Computed values

AuCuZn4 [C2/m] by PBEsol => lowest zone-center optical phonon frequency (negative if imaginary) 70.84 cm⁻¹, e-ph coupling constant 0.358, electron mean free path at room temperature 16.37 nm
CuHg2InSe4 [I-42m] by r²SCAN => lowest zone-center optical phonon frequency (negative if imaginary) 30.82 cm⁻¹
HfCo2B2 [I4/mmm] by PET-OMat-S (machine-learned potential) => lowest zone-center optical phonon frequency (negative if imaginary) 166.7 cm⁻¹
ZnGa3Al4 [Imm2] by PBEsol => lowest zone-center optical phonon frequency (negative if imaginary) 28.50 cm⁻¹
ordered Sc0.2Al0.8N [I-4m2] by r²SCAN => lowest zone-center optical phonon frequency (negative if imaginary) 153.2 cm⁻¹, mean phonon thermal conductivity κ_ph at a temperature of 300 K 103.6 W/mK, κ_lat ⊥ c at room temperature 133.2 W/mK, mean phonon thermal conductivity κ_ph at room temperature, excluding phonon-isotope scattering 103.7 W/mK
K2LiAlH6 [Fm-3m], at 1.5 GPa by PBEsol => lowest zone-center optical phonon frequency (negative if imaginary) 163.5 cm⁻¹, ε_∞ (isotropic average) 3.733, mean long-wavelength refractive index 1.932, n_e − n_o 0.000
HfV3P2 [I4mm], +1.5% biaxial strain in (110), no Poisson relaxation by HSE06 => lowest zone-center optical phonon frequency (negative if imaginary) 102.5 cm⁻¹
8H-ZnS, biaxially strained by -1.2% in the (10-10) plane by Stillinger-Weber (force field) => lowest zone-center optical phonon frequency (negative if imaginary) 32.48 cm⁻¹
Mg2CdZnS4 [P-42m] by PBEsol => lowest zone-center optical phonon frequency (negative if imaginary) 67.65 cm⁻¹, ε_∞ (isotropic average) 5.051, mean long-wavelength refractive index 2.247, n_e − n_o -0.033
Ca2H3Br [P-3m1] by r²SCAN => lowest zone-center optical phonon frequency (negative if imaginary) 102.4 cm⁻¹, ε_∞ (isotropic average) 4.376, mean long-wavelength refractive index 2.092
AlSbF6 [C2/m] by SevenNet-0 (machine-learned potential) => lowest zone-center optical phonon frequency (negative if imaginary) -46.56 cm⁻¹
InAl2As2Bi [P3m1] by SevenNet-0 (machine-learned potential) => lowest zone-center optical phonon frequency (negative if imaginary) 35.19 cm⁻¹